excess bromine atom in a-Ta36Si14N50, averaged over structural models, ZPE neglected | r2SCAN (remark: not checked against measurements; a most stable site has a host atom moved to another place, and a lower one may have been missed; one hop may have a higher saddle; an unconverged hop may be higher; leaves out a cell with no converged saddle; for H in metallic glasses such barriers are mostly above the measured ones; a learned potential made the glass) | activation energy of diffusion: 4.64 eV
In-Ga-O in the amorphous phase (In:Ga at. ratio 1:1), In atom (bonded to 5 O at 2.07 to 2.21 Å), defect-free, melt-quenched sample 7 | LAK on r²SCAN geometries (remark: such values missed their lab check, which had only other elements; a learned potential made the glass) | quadrupole coupling C_Q of ¹¹⁵In: 177 MHz
short-circuited TaN(111)/Pca2_1-Hf0.5Zr0.5O2(001)/TaN(111) heterostructure with each electrode terminated by its Ta plane, 8 cation planes thick, ordered alloy, rock-salt TaN strained to fit the film, abrupt single-domain model, polarization counted from cubic fluorite, with 1/2 O removed and 1/2 N added for each outermost cation at its top interface, at the top electrode | r²SCAN+rVV10 (remark: this method missed its lab check; an electrode reconstructed; a band edge is near the Fermi level in r2SCAN+rVV10, so carriers may spill into the film; electrons in the film probably pin an interface's barrier; includes any change in the interface's bonding) | change in the electron barrier on polarization switching (pointing away from the electrode minus toward it): 1.18 eV
Mg diffusion along the (11-21)[1-100] symmetric tilt grain boundary in hcp Ru | r2SCAN (remark: this method missed its lab check) | migration barrier of the pair of substitutional Mg and a vacancy on Ru sites (along [1-100]): 1.62 eV | migration barrier of the pair of substitutional Mg and a vacancy on Ru sites (along [11-2-6]): 1.62 eV
monoclinic HfO2, In-Nb pair (In_Hf–Nb_Hf), most stable geometry for each charge state | HSEsol (remark: the supercell may bias an open shell's anisotropy; not checked against measurements) | lowest principal value of the elastic dipole (positive if it expands the crystal) (charge +1, Fermi level at the valence band top): -5.6 eV | middle principal value of the elastic dipole (positive if it expands the crystal) (charge +1, Fermi level at the valence band top): 0.3 eV | highest principal value of the elastic dipole (positive if it expands the crystal) (charge +1, Fermi level at the valence band top): 1.7 eV
reaction Ir(EtCp)(cod)* + O* → Ir(cyclo[CH2CH2CHCHCH2CHCHCH])(EtCp)* + OH* on Ir(100), cod: 1,5-cyclooctadiene | rev-vdW-DF2 (remark: this method puts whole depositions too far uphill; an adsorbate's ring lies on the surface, and has nearly left its metal) | reaction energy (each species adsorbed separately): -3.16 eV
HBr* decomposition into Br* and H* on the Si-terminated (112) surface of the tetragonal polymorph of WSi2 precovered with 6.4 Br atoms per nm², in-plane cell area 1.24 nm² | harmonic transition-state theory on rev-vdW-DF2 (remark: this method missed its lab check on clean surfaces' barriers; the layer has a lower arrangement that the search missed; the surface itself rearranges) | log10 of the reaction probability per collision from the gas (300 °C, if the layer doesn't block it): -3.7
first intermediate of aqueous Si-N bond scission by acid hydrolysis with H3O⁺ in SiF3-NHSiH3, a cluster representing silicon nitride, 4 further explicit waters, etchant at 1 mol/L, associative path; at this point: adduct | B3LYP-D4/C-PCM | Si-N distance (bond to the leaving group): 1.736 Å | Si-O distance (new bond): 1.758 Å | angle between the new bond and the bond to the leaving group: 119 degrees
wurtzite GaN (space group P63mc), Mn-vacancy pair (Mn_Ga–V_Ga), charge 0, spin 5/2, about Cs symmetry, nucleus: Ga with 4 N at 1.93 to 1.95 Å, 4.51 Å from the atom with the most spin, mean of 2 alike | DD-PBE0 on HSE06 geometries (remark: may be spin-contaminated; the isotropic part lacks core polarization) | isotropic ⁶⁹Ga hyperfine coupling a: -19.1 MHz | axial ⁶⁹Ga hyperfine coupling b (A∥ = a + 2b): -0.16 MHz
InP(111)A-2×2, otherwise clean, reaction H2(g) + CH3* → H* + CH4(g) (exchange with a surface group; the molecule's H atom bonds to the surface group's C atom, and the rest of the molecule stays on the surface) at a surface In atom, neighbouring P atom carrying H, lateral cell area 1.80 nm² | transition-state theory on RPBE//r²SCAN+rVV10 (remark: not checked against measurements) | log10 of the rate of crossing the barrier in s⁻¹ (from the gas at 1 Torr, per free site, 400 °C): -7.5 | log10 of the rate of crossing the barrier in s⁻¹ (from the gas at 1 Torr, per free site, 550 °C): -5.6 | log10 of the rate of crossing the barrier in s⁻¹ (from the gas at 1 Torr, per free site, 700 °C): -4.2
shorted MFM stack of RuAl(110)/o-Hf0.5Zr0.5O2(001) (Pca21)/RuAl(110), 8 cation planes thick, ordered alloy, CsCl-type RuAl strained to fit the film, abrupt single-domain model, polarization counted from cubic fluorite, with 1/2 O removed for each outermost cation at its top interface, polarized away from the top interface | HSE06 band edges on the r²SCAN+rVV10 line-up (remark: this method missed its lab check) | electron barrier (interface that the polarization points away from): 1.85 eV | electron barrier (interface that the polarization points toward): 2.20 eV | hole barrier (interface that the polarization points away from): 3.94 eV | hole barrier (interface that the polarization points toward): 3.58 eV
OH-terminated amorphous InGaZnO4 (6.9 OH nm⁻²), band of the Ga-O stretch of OH bonded to Ga (mixed with the Al-C stretch of CH3 bonded to Al; the higher in wavenumber of 2 such; 2 modes per cell) at the reacting site after the step O-H* + O-AlMe2* → (O)2AlMe* + CH4 (earlier: AlMe3 monomer binds at O-H and loses Me as CH4), in-plane cell area of 1.2 nm² | rev-vdW-DF2 (remark: one small patch, and a learned potential made the glass; the product may have lower forms) | mean length of the stretching bonds: 1.796 Å
amorphous Ga-Zn oxide (Ga:Zn = 5:1), O atom (bonded to 3 Ga; 2.99 Å from the defect) at an O vacancy holding two H (charge +2; as one H on metal and a hydroxyl; the missing O was bonded to 3 Ga; nearest metals Ga at 1.8 Å, Ga at 1.8 Å, Ga at 2.5 Å, Ga at 3.3 Å and Ga at 3.4 Å) | r2SCAN (remark: not checked against measurements; a learned potential made the glass; without the cell's charged background, about 0.2 eV higher per unit of positive charge; with the core hole its sign may differ) | initial-state O 1s binding-energy shift (relative to its element's mean in the defect-free film): 0.49 eV | initial-state O 1s binding-energy shift (relative to the same atom without the defect): 0.29 eV
K atom inserted into amorphous SnO2, in the +1 charge state, mean over the most stable site of each cell | r2SCAN (remark: a learned potential made the glass) | Bader charge of K: 0.82 e | net spin moment: 0.0 μB
corundum (Al2O3), Si-O pair (Si_Al–O_i), charge +1, C1 symmetry, local vibrational mode: the highest of 2, an asymmetric O-O-Si stretch | PBEsol at r²SCAN's lattice (remark: its lab check passed, but had no case like this) | harmonic wavenumber: 1104 cm-1
bare (010) face of beta-Ga2O3, surface O atom (bonded to 2 Ga, and to Si of the adsorbate; 0.1 Å above the adsorbate-free surface's top heavy atom; O-Ga 1.90 to 2.23 Å, O-adsorbate Si 1.63 Å) beside reacted SiH(NMe2)3 (split into C4H12N2Si (on Ga and O), H (on Ga) and C2H6N (on Ga)), adsorption density 0.73 nm⁻² | PBEsol ΔSCF on r²SCAN+rVV10 geometries (remark: its lab check passed, but had no case like this; the surface is metastable, as it has a lower form; other products may be lower) | core-level O 1s binding energy (from the vacuum level of the adsorbate-free surface, calibrated to one measured line): 537.17 eV | core-level O 1s binding-energy shift (relative to the substrate's own line): 0.74 eV
AbC BcA parallel bilayer, CdI2-type ZnBr2 on ZrS2, bottom-up stacking notation, uppercase anions, strained into a commensurate 1×1 cell | LDA (remark: not checked against measurements) | energy relative to AbC AbC stacking: 16.38 meV per unit cell | interlayer spacing between the facing atomic planes: 3.060 Å | electrostatic potential step (vacuum above minus below): 69.2 mV | interlayer shear mode of rigid layers: 11.9 cm-1 | interlayer breathing mode of rigid layers: 33.7 cm-1
In-Ga-Zn oxide (amorphous, 2:3:1 metal atomic ratio), In atom (neighbours O at 2.03, 2.09 and 2.10 Å; H at 1.72 Å; nearest metal In at 3.16 Å; 1.72 Å from the defect) at an O vacancy holding two H (charge 0; as two H on metals; the missing O was bonded to 2 In and 1 Ga; nearest metals Ga at 1.8 Å, In at 2.1 Å, In at 2.5 Å, Ga at 3.0 Å and Zn at 3.0 Å) | r2SCAN (remark: such values missed their lab check, which had only other elements; a learned potential made the glass) | quadrupole coupling C_Q of ¹¹⁵In: -309 MHz | field-gradient asymmetry η: 0.52
the aqueous cleavage of the Si-Br bond of Si(SiH3)3-Br (a cluster model of silicon after a halogen's etch) by water (helped by HF), 3 further explicit waters, etchant at 1 mol/L, associative path | ωB97M-V/C-PCM//B3LYP-D4 (remark: this method missed its lab check; no saddle was found, so a constrained structure stands in for it) | Gibbs energy of the first transition state relative to the separated reactants (Si-O forms, 25 °C): 38.2 kJ/mol
4H-SiC (space group P63mc), C on Si's site next to Ti on Si's site, 4H polytype, charge 0, on the Si site with 4 C at 1.88 to 1.89 Å | r2SCAN (remark: such values missed their lab check) | initial-state C 1s binding-energy shift from the perfect crystal (one atom 1.0 Å from the defect's centre): 0.36 eV | initial-state C 1s binding-energy shift from the perfect crystal (one atom 1.5 Å from the defect's centre): 3.56 eV | initial-state C 1s binding-energy shift from the perfect crystal (one atom 2.2 Å from the defect's centre): 0.83 eV | initial-state C 1s binding-energy shift from the perfect crystal (one atom 2.3 Å from the defect's centre): 0.77 eV | initial-state C 1s binding-energy shift from the perfect crystal (one atom 2.5 Å from the defect's centre): -0.29 eV | initial-state C 1s binding-energy shift from the perfect crystal (one atom 2.6 Å from the defect's centre): -0.33 eV
amorphous In-Ga-Zn oxide (In:Ga:Zn = 1:4:1), Ga atom (bonded to 4 O; 3.76 Å from the defect) at an O vacancy (charge 0; the missing O was bonded to 2 Ga and 1 Zn; nearest metals Ga at 1.5 Å, Ga at 1.6 Å, Zn at 2.7 Å, Ga at 3.0 Å and Ga at 3.5 Å) | r2SCAN (remark: such values missed their lab check; a learned potential made the glass) | quadrupole coupling C_Q of ⁷¹Ga: 20.3 MHz | field-gradient asymmetry η: 0.84
bixbyite In2O3, C-Ga pair (C_O–Ga_In), charge +2, C1 symmetry, local vibrational mode: the highest of 3 found about its light atoms, an asymmetric O-C-O stretch | RPBE at r²SCAN's lattice (remark: its lab check passed, but had no case like this) | harmonic wavenumber: 1411 cm-1
a free-standing (111) film of 6 cation layers cut from polar orthorhombic (Pca21) HfO2, polar axis c, with 1 × (OH⁻ added on the positive face and H⁺ added on the negative face), doped with 1 Al for Hf and 1 interstitial H per 45 Å² cell, dopants in the outermost cation layer at the polarization's negative face | r²SCAN on r²SCAN+rVV10 geometries (remark: not checked against measurements; includes a lasting rearrangement of the host; sensitive to the arrangement of H) | change on doping in the vacuum-level step (polarization's positive face minus polarization's negative face): -0.76 eV
clean GaSb(110), reaction GaCl(g) → GaCl* (adsorption of a growth species), 1.58 nm² cell | r²SCAN+rVV10 (remark: not checked against measurements) | adsorption energy (negative if bound): -1.37 eV